Simulation summary

Q: What does HSE06@PBE give for a two-dimensional crystal of lead tin sulfide PbSnS₂ (strained -0.75% along both in-plane axes) (remark: doubtful)?
A: The VBM depth below vacuum is 4.98 eV.

Q: What does SevenNet-l3i5 (machine-learned potential) give for the indium sodium oxide InNaO (space group #123)?
A: The Hill shear modulus is 35.40 GPa, the isotropic Young's modulus in the Voigt–Reuss–Hill (VRH) scheme is 80.61 GPa, the C11 is 86.62 GPa, the C12 is 24.76 GPa, the C13 is -10.19 GPa and the C33 is 154.9 GPa.

Q: What does DFT (LDA) give for ZrSi2N4 (space group Pm) (-3.6% uniaxial strain along [010]) (remark: doubtful)?
A: The hole effective mass (harmonic mean over directions) is 1.294 m0.

Task: estimate the DFT-PBEsol result for CdZnW2O8 (space group P2).
Answer: a-axis length 4.838 angstrom, unit-cell parameter b 5.843 angstrom, lattice constant c 5.004 angstrom, crystal density 7.907 g/cm3, average nearest-neighbor distance 1.895 angstrom and lattice parameter β (conventional cell) 91.02 degrees

Q: What does PET-OMat-S (machine-learned potential) give for HgCd₂S₂Se (space group #156)?
A: The Hill shear modulus is 16.05 GPa, the isotropic Young's modulus in the Voigt–Reuss–Hill (VRH) scheme is 43.38 GPa, the C11 is 75.28 GPa, the C12 is 37.56 GPa, the C13 is 32.60 GPa and the C33 is 81.61 GPa.

Q: What does r2SCAN+rVV10 give for AlBNSb (space group P-6m2)?
A: The mean atomic volume is 20.0 Å^3/atom.

Task: estimate the PBE+U result for the barium rhodium iron oxide BaRhFeO₄ (space group #59).
Answer: E_form -1.95 eV atom⁻¹

Task: estimate the DFT-r2SCAN result for the chromium titanium zirconium nitride CrTiZrN₃ (space group #156).
Answer: net magnetization 0.38 μB per atom

Q: What does DFT-PBE give for InGaP2 (space group P3m1) (-1.5% biaxial strain in the (10-10) plane)?
A: The lattice constant c is 19.62 angstrom, the crystal density is 4.421 g/cm3, the average nearest-neighbor distance is 2.421 angstrom, the minimum distance from In to its nearest neighbors is 2.509 angstrom, the longest center-to-vertex distance in the In coordination polyhedron is 2.549 angstrom and the out-of-plane strain normal to (101̄0) is 1.011 %.

Q: What does DFT-r2SCAN give for the lutetium barium copper oxide LuBa₂Cu₃O₆ (space group #123) (+1.6% axial strain in the [001] direction)?
A: The avg. transverse strain ε_T is -0.216 %.

Task: estimate the LAK result for intermetallic CoNiAl (space group #216) (remark: doubtful).
Answer: mean atomic volume 14.3 Å^3/atom

Task: estimate the PET-OMAD-S (machine-learned potential) result for La2CuAl (space group P4/mmm) (-1.5% uniaxial strain along [001]) (remark: doubtful: it relaxed to a cell whose proportions differ from the given one's by over 8%).
Answer: mean atomic volume 24.0 Å^3/atom

Q: What does DFT-r2SCAN give for Cd3Hg3S5Se (space group P3m1) (-2% biaxial strain in the (0001) plane)?
A: The mean atomic volume is 25.8 Å^3/atom.

Task: estimate the DFT (LDA) result for the tin molybdenum telluride SnMoTe₄ (space group #156) (at 4 gigapascals).
Answer: electronic density of states near the Fermi level (within about 0.2 eV) 0.640 states/eV per atom

Q: What does PET-OMat-S (machine-learned potential) give for PbGeNAs (space group P3m1) (remark: without LO-TO splitting)?
A: The maximum zone-center phonon frequency (no LO-TO splitting) is 494 1/cm.

Task: estimate the DFT-PBE result for ZrSiO₄ (space group #125) (+3% shear deformation between [100] and [001]) (remark: doubtful).
Answer: hole effective mass (harmonic mean over directions) 1.940 m0

Q: What does DFT-r2SCAN give for the copper zinc oxide CuZn₅O₆ (space group #8)?
A: The mean atomic volume is 11.7 Å^3/atom.

Task: estimate the PBE+D3(BJ) result for WSeTe (space group P-6m2) (-0.75% biaxial strain in the (0001) plane).
Answer: mean atomic volume 21.7 Å^3/atom

Task: estimate the DFT-PBE result for Sn₃SiO₈ (space group #65) (ordered, space group Pmmm, 50% unlike pairs).
Answer: mean atomic volume 11.4 Å^3/atom

Q: What does HSE06@PBE give for Zn₂STe (space group #160) (biaxially strained by +0.8% in the (0001) plane)?
A: The computed minimum direct energy gap is 1.152 eV.

Task: estimate the DFT (LDA) result for W₃SnS₅Se₃ (space group #156) (-3% axial strain in the [112̄0] direction).
Answer: electronic density of states near the Fermi level (within about 0.4 eV) 0.173 states/eV per atom

Q: What does DFT-PBE give for intermetallic Nb₃Ni₂Al₇ (space group #69)?
A: The electronic density of states near the Fermi level (within about 0.4 eV) is 0.913 states/eV per atom.

Q: What does DFT-PBE give for the indium gallium phosphide In₃GaP₄ (space group #8)?
A: The mean atomic volume is 25.0 Å^3/atom.

Task: estimate the DFT-PBEsol result for the indium aluminum antimonide InAlSb₂ (space group #156) (biaxially strained by -0.5% in the (0001) plane).
Answer: strain-induced change in total energy 0.515 meV/atom and half-trace of the in-plane stress tensor (compression negative) -0.529 GPa